First-principles data

At the r²SCAN+rVV10 level, Sn$_{6}$AsSe$_{3}$S$_{2}$ (C2/m, #12) shows a zz component of the As electric-field-gradient tensor in its principal axis system of -3.11 ×10²¹ V/m², an EFG asymmetry parameter η at the As site of 0.87, a magnitude of C$_{Q}$(As) of 23.4 MHz, a highest As NQR frequency of 13.1 MHz, a zz component of the S electric-field-gradient tensor in its principal axis system of -0.74 ×10²¹ V/m² and an EFG asymmetry parameter η at the S site of 0.48.

According to r2SCAN, LaMgCu10 (Pmmm) has a real part of the dielectric function at 633 nm of -11 and an imaginary part of the dielectric constant at a wavelength of 633 nm of 13.

According to r2SCAN, Ca$_{8}$Mg$_{2}$Ga (C2/m, #12) has a shortest Ca–Ga bond length of 3.08 Å and a shortest Ca–Mg bond length of 3.33 Å.

At the r2SCAN level, Ni$_{2}$Ir (Cm, #8) shows a density of states at the Fermi level with spin-orbit coupling of 1.19 per eV per atom and an E$_{coh}$ (SOC) of 5.14 eV/atom.

According to r²SCAN+rVV10, C8H2Cl5N (P21/m) has an energy separation ΔE to the next valence band of 0.41 eV.

At the r²SCAN+U+rVV10 level, NiMn2O8 (P-3) shows a shear modulus of elasticity of 22.6 GPa, an elastic modulus of 52.5 GPa, a ν of 0.16, a volumetric mass density of 3.44 g/cm3, an inverse volume compressibility of 26.0 GPa and a universal anisotropy index A^U of 1.2.

According to r²SCAN with spin–orbit coupling, Ca$_{4}$P$_{2}$Te (I-42d, #122) has a valence-band Δ$_{SO}$ of 0.19 eV, a spin-splitting energy ΔE (VB) of 0.00 meV, a spin-splitting coefficient α$_{VB}$ of 0.07 eV Å and a spin-splitting energy ΔE (CB) of 1 meV.

According to r2SCAN, Ti$_{2}$V$_{2}$Co (I4/mmm, #139) has a Ti 3d partial density of states at the Fermi level per eV per Ti atom of 0.95, a V 3d partial density of states at the Fermi level per eV per V atom of 1.26 and a Co 3d partial density of states at the Fermi level per eV per Co atom of 0.28.

According to r2SCAN, Pt$_{7}$Ag$_{6}$ (R-3m, #166) has a volume per atom of 17.1 A^3/atom.

At the r2SCAN level, Ca2ScUS6 (P21/c) shows a magnetization M of 0.00 μB per atom.

At the r²SCAN+rVV10 level, C$_{17}$H$_{12}$FN$_{3}$OS$_{2}$ (P-1, #2) shows a shortest C–H bond length of 1.08 Å, a shortest C–O bond length of 1.22 Å, a shortest C–N bond length of 1.31 Å, a shortest C–F bond length of 1.35 Å, a C–C nearest-neighbor distance of 1.38 Å and a shortest C–S bond length of 1.73 Å.

At the r2SCAN level, FeNi$_{2}$ (Pnma, #62) shows a Fe atomic magnetic moment μ(Fe) of 3.12 Bohr magnetons.

At the r2SCAN level, MnAu$_{5}$Bi (P4/mmm, #123) shows a magnitude of C$_{Q}$(Bi) of 116 MHz and a highest Bi NQR frequency of 19.3 MHz.

According to r2SCAN, TlBeF$_{3}$ (Pnma, #62) has a m$_{e}$*[001] of 0.50 m₀, an electron effective mass m$_{e}$* along the a direction of 0.67 m₀ and an electron m* (∥ b) of 0.92 m₀.

According to r²SCAN+rVV10, Ga$_{2}$TeS$_{2}$ (Cc, #9) has a shortest Ga–S bond length of 2.21 Å and a shortest Ga–Te bond length of 2.60 Å.

According to r2SCAN, YAg2Zn2 (C2/m) has a real part of the dielectric function at 633 nm of -3.9 and an imaginary part of the dielectric constant at a wavelength of 633 nm of 17.